With r²SCAN, we obtain for Si_Ru at the Σ5 (310)[001] STGB of CsCl-type RuAl (segregation site: most compressed Ru, boundary area per solute atom = 0.84 nm²) (remark: not checked against measurements) an energy change on moving the solute from a substitutional site in bulk RuAl to the segregation site of 0.75 eV.